{"compound": "ScPd₆Pb₂", "space_group": "P-62m", "method": "SCAN+rVV10", "formation energy per atom [eV atom⁻¹]": -0.4}
{"compound": "InAl₄AsSb₄", "space_group": "Imm2", "method": "r²SCAN+D3(BJ)", "remark": "doubtful: it includes the strain energy of another functional's geometry", "formation energy per atom [eV atom⁻¹]": -0.3}
{"compound": "lead metastannate (PbSnO₃)", "space_group": "R-3", "method": "r²SCAN", "formation energy per atom [eV atom⁻¹]": -1.6}
{"compound": "In₂Ag₄BiSb", "space_group": "Amm2", "method": "PBEsol", "formation energy per atom [eV atom⁻¹]": 0.0}
{"compound": "SrPdAs", "space_group": "P63/mmc", "method": "OFR2", "remark": "doubtful: it includes the strain energy of another functional's geometry", "formation energy per atom [eV atom⁻¹]": -1.0}
{"compound": "TaMo₂W₆", "space_group": "Imm2", "method": "SevenNet-0 (machine-learned potential)", "formation energy per atom [eV atom⁻¹]": -0.1}
{"compound": "Y₄Rh₂Au", "space_group": "R-3m", "method": "r²SCAN+SOC", "remark": "doubtful: it includes the strain energy of another functional's geometry", "formation energy per atom [eV atom⁻¹]": -0.8}
{"compound": "Ta₆Co₇ mu phase", "method": "PBEsol", "formation energy per atom [eV atom⁻¹]": -0.3}